Simulation summary

Q: What does DD-PBE0 on HSE06 geometries give for Ca_Hf-Zr_Hf in m-hafnium oxide (charge -1, spin 1/2, about C1 symmetry, nucleus: O with 2 Hf at 2.04 to 2.12 Å, 1 O at 2.13 Å and 1 Ca at 2.36 Å, with the most spin) (remark: this charge is never the stable one)?
A: The a_iso(¹⁷O) is -42.5 MHz, the anisotropic ¹⁷O hyperfine coupling constant b (A∥ = a + 2b) is -97.0 MHz, the ¹⁷O quadrupole coupling constant is -10.6 MHz and the spin density integrated over the atom's Voronoi cell is 0.610 electrons.